{"formula": "hafnon (hafnium silicate)", "case": "arsenic at the silicon position", "xc": "r²SCAN", "remark": "this charge state isn't settled", "Bader charge of the As atom in charge state -3 [e]": 0.77}
{"formula": "zinc-blende CdS", "sg": "F-43m", "case": "interstitial As", "xc": "r²SCAN", "remark": "the guest may have taken a host atom's site", "Bader charge of the As atom in charge state +3 [e]": 0.91, "Bader charge of the As atom in charge state -1 [e]": -0.25}
{"formula": "ferroelectric lithium niobate", "sg": "R3c", "case": "arsenic at the niobium position", "xc": "r²SCAN", "Bader charge of the As atom in charge state +4 [e]": 2.85, "Bader charge of the As atom in charge state 0 [e]": 2.86, "Bader charge of the As atom in charge state -2 [e]": 1.89}
{"formula": "alpha-quartz silica", "sg": "P3₂21", "case": "arsenic at an interstitial site", "xc": "r²SCAN", "Bader charge of the As atom in charge state +3 [e]": 1.87, "Bader charge of the As atom in charge state +2 [e]": 1.26, "Bader charge of the As atom in charge state 0 [e]": 0.08, "Bader charge of the As atom in charge state -1 [e]": -0.48, "Bader charge of the As atom in charge state -2 [e]": -1.06, "Bader charge of the As atom in charge state -3 [e]": -1.58}
{"formula": "tungstenite (tungsten disulfide)", "sg": "P6₃/mmc", "case": "arsenic at an interstitial site", "xc": "r²SCAN+rVV10", "Bader charge of the As atom in charge state +2 [e]": 0.87, "Bader charge of the As atom in charge state -1 [e]": -0.10}
{"formula": "boron carbide (B₄C)", "sg": "Cm", "case": "arsenic at an interstitial site", "xc": "r²SCAN", "Bader charge of the As atom in charge state -1 [e]": -0.51, "Bader charge of the As atom in charge state -3 [e]": -0.11}
{"formula": "tetragonal PTO", "case": "arsenic at the oxygen position, substitutional site 1b, coordination number 1 with Ti ligands, mean bond length at the site 1.76 Å", "xc": "r²SCAN", "Bader charge of the As atom in charge state +5 [e]": 1.41, "Bader charge of the As atom in charge state +3 [e]": 0.79, "Bader charge of the As atom in charge state +1 [e]": -0.47, "Bader charge of the As atom in charge state 0 [e]": -0.78, "Bader charge of the As atom in charge state -1 [e]": -1.06}
{"formula": "clean GaN(0001)-(2×2) with Ga adatoms", "case": "neutral As atom on N's site, 1.05 nm² supercell", "xc": "r²SCAN+rVV10", "Bader charge of the As atom (in the second atomic layer) [e]": -0.83, "Bader charge of the As atom (in the sixth atomic layer) [e]": -1.02}
{"formula": "rhombohedral BTO", "case": "arsenic at an interstitial site", "xc": "r²SCAN", "Bader charge of the As atom in charge state +5 [e]": 2.47, "Bader charge of the As atom in charge state +3 [e]": 1.71, "Bader charge of the As atom in charge state +1 [e]": 0.93, "Bader charge of the As atom in charge state -1 [e]": -0.08}
{"formula": "α-germanium telluride", "case": "arsenic at the germanium position", "xc": "r²SCAN+rVV10", "Bader charge of the As atom in charge state +1 [e]": 0.14, "Bader charge of the As atom in charge state 0 [e]": 0.05}
{"formula": "clean InP(110)", "case": "reaction As (adatom) + P (top layer) → As (top layer) + P (adatom) (incorporation of an adatom), 1.47 nm² cell", "xc": "r²SCAN+rVV10", "remark": "charges from the smooth valence density", "Bader charge of the As atom (as an adatom) [e]": -0.21, "Bader charge of the As atom (in the top layer) [e]": -0.60}
{"formula": "ceria (CeO2)", "sg": "Fm-3m", "case": "As on Ce's site", "xc": "r²SCAN", "Bader charge of the As atom in charge state +1 [e]": 2.79}
{"formula": "rutile magnesium fluoride", "sg": "P4₂/mnm", "case": "arsenic at the magnesium position", "xc": "r²SCAN", "Bader charge of the As atom in charge state +1 [e]": 2.09, "Bader charge of the As atom in charge state 0 [e]": 1.46, "Bader charge of the As atom in charge state -1 [e]": 0.76, "Bader charge of the As atom in charge state -2 [e]": 0.03, "Bader charge of the As atom in charge state -3 [e]": -0.70}
{"formula": "antimonselite (antimony triselenide)", "case": "arsenic at the antimony position, at the 4c position, 5 × Se at ⟨d⟩ = 2.84 Å", "xc": "r²SCAN+rVV10", "Bader charge of the As atom in charge state +2 [e]": 0.58, "Bader charge of the As atom in charge state 0 [e]": 0.60, "Bader charge of the As atom in charge state -2 [e]": 0.28}
{"formula": "sinoite (disilicon dinitride oxide)", "case": "arsenic at an interstitial site", "xc": "r²SCAN", "Bader charge of the As atom in charge state +3 [e]": 1.53, "Bader charge of the As atom in charge state +2 [e]": 1.04, "Bader charge of the As atom in charge state +1 [e]": 0.47, "Bader charge of the As atom in charge state 0 [e]": 0.03, "Bader charge of the As atom in charge state -1 [e]": -0.62, "Bader charge of the As atom in charge state -3 [e]": -1.63}
{"formula": "zinc-blende GaP", "sg": "F-43m", "case": "interstitial As", "xc": "r²SCAN", "remark": "the guest may have taken a host atom's site", "Bader charge of the As atom in charge state +2 [e]": -0.60, "Bader charge of the As atom in charge state +1 [e]": -0.60}
{"formula": "HZO (HfZrO₄)", "sg": "P2₁", "case": "arsenic at the oxygen position, ordered alloy, 2a site coordinated by 2 Zr, 1 Hf and 1 O at an average distance of 2.21 Å", "xc": "r²SCAN", "Bader charge of the As atom in charge state +7 [e]": 2.86, "Bader charge of the As atom in charge state +5 [e]": 1.71, "Bader charge of the As atom in charge state +3 [e]": 0.56, "Bader charge of the As atom in charge state +1 [e]": -0.33, "Bader charge of the As atom in charge state 0 [e]": -0.83, "Bader charge of the As atom in charge state -1 [e]": -1.22}
{"formula": "α-aluminum oxide", "sg": "R3̄c", "case": "arsenic at an interstitial site", "xc": "r²SCAN", "Bader charge of the As atom in charge state +3 [e]": 1.76, "Bader charge of the As atom in charge state +1 [e]": 0.43, "Bader charge of the As atom in charge state -1 [e]": -1.02}
{"formula": "Al₇BN₈", "sg": "Cm", "case": "arsenic at the boron position, ordered alloy", "xc": "r²SCAN", "remark": "this charge state isn't settled", "Bader charge of the As atom in charge state -4 [e]": -0.82}
{"formula": "A-lanthana", "case": "arsenic at the lanthanum position", "xc": "r²SCAN", "Bader charge of the As atom in charge state +2 [e]": 2.80, "Bader charge of the As atom in charge state 0 [e]": 1.71}
{"formula": "wurtzite beryllium oxide", "sg": "P6₃mc", "case": "arsenic at the beryllium position", "xc": "r²SCAN", "Bader charge of the As atom in charge state +3 [e]": 2.85, "Bader charge of the As atom in charge state +2 [e]": 2.17, "Bader charge of the As atom in charge state +1 [e]": 1.74, "Bader charge of the As atom in charge state 0 [e]": 1.14, "Bader charge of the As atom in charge state -1 [e]": 0.53, "Bader charge of the As atom in charge state -3 [e]": -0.80}